{"formula": "orthorhombic PbBrI", "sg": "Pnma", "case": "(001)-oriented surface, film thickness 10.6 Å", "xc": "PBEsol+D3(BJ)", "E_vac − E_CBM [eV]": 4.00}
{"formula": "orthorhombic PtNa₂S₂", "sg": "Cmc2₁", "case": "(100)-oriented surface, film thickness 3.6 Å", "xc": "HSE06 hybrid DFT", "E_vac − E_CBM [eV]": 2.67}
{"formula": "monoclinic Ge₅Te₆", "sg": "C2/m", "case": "(110)-oriented surface, film thickness 11.6 Å", "xc": "HSE06 hybrid DFT", "remark": "doubtful: this k-mesh is coarse for a metal", "E_vac − E_CBM [eV]": 4.42}
{"formula": "TlCO₂H", "case": "(001) surface slab, ca. 9 Å thick", "xc": "HISS", "E_vac − E_CBM [eV]": 2.92}